Task: estimate the HSE12s result for the (110) surface of CoPd3 (P4/mmm) (5.7 Å film).
Answer: net magnetization 0.82 μ_B/atom